DFT results

Crystal  Symmetry  Functional  Density [g/cm³]  Energy above competing phases [meV/atom]  Cohesive energy [eV/atom]  States at Fermi level [per eV per atom]
Sc$_{2}$Ni$_{2}$Zn  P4/mbm, no. 127  r2SCAN  5.74  67  4.19  0.81